LAK on r2SCAN geometries run on amorphous Ga-Zn-O with Ga:Zn = 5:1, O atom (bonded to 3 Ga at 1.87 to 1.92 Å) (the lower in coupling of 2 such), defect-free quenched configuration #5 (remark: such values missed their lab check; a learned potential made the glass) finished: quadrupole coupling C_Q of ¹⁷O = 4.97 MHz
DFT-r2SCAN run on hexagonal lanthana in P-3m1, trigonal, complex of an Y dopant on a La site and an O self-interstitial, charge +2, at a 4-fold site of O, C1 symmetry, atom: one of the defect's two O, with 1 O and 5 La as neighbours (remark: the structure may be metastable in r2SCAN) finished: on-site force constant (stiffest axis, with all other atoms held) = 26.9 eV/Å², on-site force constant (middle axis, with all other atoms held) = 5.16 eV/Å², on-site force constant (softest axis, with all other atoms held) = 3.38 eV/Å²
r2SCAN+rVV10 run on α-cristobalite SiO2(101) with 4.9 single silanols per nm², reaction In-O-H* + SiMe3(NMe2) → In-O-SiMe3* + HNMe2 (next cycle's ligand exchange; following O-H* + InMe3 → O-InMe2* + CH4 and then O-InMe2* + H2O → O-InMe(OH)* + CH4 and then O-InMe(OH)* + H2O → O-In(OH)2* + CH4; the grafted In is bonded to one O and one OH of the surface), 1.63 nm² cell (remark: the saddle covers only a later part of the step; the starting surface has a lower form) finished: zero-point correction to the activation barrier (from the adsorbed state) = 0.00 eV, zero-point correction to the transition-state energy (relative to the separated reactants) = -0.01 eV
r2SCAN on HSE06 geometries run on anatase TiO2 in I41/amd, Y on Ti's site next to Y on Ti's site, charge -1, spin 1/2, about C1 symmetry, nucleus: O with 2 Ti at 2.05 to 2.25 Å and 1 Y at 2.37 Å, with the most spin (remark: in a test radical the isotropic part was over 25% off the all-electron value) finished: isotropic ¹⁷O hyperfine coupling a = -98.3 MHz, axial ¹⁷O hyperfine coupling b (A∥ = a + 2b) = -126 MHz
r2SCAN on HSE06 geometries run on periclase (magnesia), complex of an Al dopant on a Mg site and a Ti dopant on a Mg site, charge +1, spin 1, about C2v symmetry, nucleus: O with 5 Mg at 2.08 to 2.12 Å and 1 Ti at 2.14 Å, 2.14 Å from the atom with the most spin, mean of 2 alike (remark: the sign means little, as η is near 1) finished: quadrupole coupling eQVzz/h of ¹⁷O = -0.55 MHz
HSE06 on r2SCAN geometries run on amorphous Ga-Zn-O with Ga:Zn = 2:1, O atom (bonded to 2 Ga and 1 Zn; 3.50 Å from the defect) at an O vacancy holding one H (charge +1; as H on metal; the missing O was bonded to 2 Ga and 2 Zn; nearest metals Ga at 1.7 Å, Ga at 2.2 Å, Zn at 2.5 Å, Zn at 2.5 Å and Zn at 2.9 Å) (remark: such values missed their lab check; a learned potential made the glass) finished: quadrupole coupling C_Q of ¹⁷O = 4.32 MHz
PBE0-D3(BJ)//ωB97X-D3(BJ) run on gaseous Cr(C6H6)(CO)2, name: (benzene)dicarbonylchromium (remark: not checked against measurements; a ground state's spin is unsure) finished: vertical ionization energy = 6.63 eV, adiabatic ionization energy = 6.15 eV, vertical electron affinity = 0.64 eV, adiabatic electron affinity = 0.97 eV
r2SCAN+rVV10//rev-vdW-DF2 run on NH3 adsorbed on Mo(110) precovered with 1.1 PhMe per nm², in-plane cell area 1.75 nm² (remark: the same calculation in rev-vdW-DF2 missed its lab check on clean surfaces) finished: adsorption energy (negative if bound) = -1.01 eV
r2SCAN+rVV10 run on H-saturated 4H-SiC(0001) (one H on each topmost Si) after 6.1 HCl/nm² of adsorption, surface area of 0.98 nm² per cell (remark: a rebuilt layer, which a real surface needn't reach; on the hexagonally stacked one of this polytype's two terraces; this method missed its lab check on level shifts) finished: highest occupied level of the slab's upper half (relative to vacuum) = -7.03 eV, lowest unoccupied level of the slab's upper half (relative to vacuum) = -3.83 eV
DFT-HSE06 run on near-interface Ge_Hf in an a-HfO2/a-SiO2 stack, interface 2, depth 0.1 Å into a-HfO2, 7 oxygen neighbors (remark: one site in one model; the glass itself may hold the carrier; includes a wider rearrangement of the stack; involves a charge at which the stack's own anions bond to each other; this method missed its lab check; includes rebonding) finished: mass-weighted displacement ΔQ between the charge states (+2/0) = 16.2 amu^½ Å
CCSD(T)//ωB97X-D3(BJ) run on gas-phase ion-pair formation e⁻ + YCl2(NMe2) → YCl(NMe2)⁺ + Cl⁻ + e⁻ (remark: not checked against measurements) finished: thermochemical threshold energy at 0 K = 7.65 eV
harmonic transition-state theory on optB88-vdW//rev-vdW-DF2 run on reaction Ru(dmbd)(CO)3* → Ru(dmbd)(CO)2* + CO* on Ru(0001) precovered with 10.1 H per nm², 1.59 nm² cell, dmbd: 2,3-dimethylbutadiene (remark: the same calculation in rev-vdW-DF2 missed its lab check on clean surfaces' barriers; a ligand is bound by another atom than usual; the search may have missed a lower arrangement of the layer; may be too fast, as any rise to the separated fragments isn't counted) finished: log10 of the forward rate constant in s⁻¹ (200 °C) = 11.0, log10 of the forward rate constant in s⁻¹ (300 °C) = 11.4, log10 of the forward rate constant in s⁻¹ (400 °C) = 11.7